First-principles data

When the L10 iron platinum (110) surface [P4/mmm, no. 123] (9.5 Å thick film) is calculated with GGA-PBEsol, the surface energy σ is 2.53 J/m². When a neutral B interstitial in MnS [R-3m] (28-atom cell) is calculated with GGA-PBE, the total spin moment per cell is 2.999 μ_B and the highest spin magnetic moment among all atomic sites is 3.900 μ_B.